[r²SCAN] c-elemental silicon, substitutional Ir, net charge -1 e (remark: rough, as its electronic state depends on the k-points): displacement of Ir from the lattice site = 0.21 Å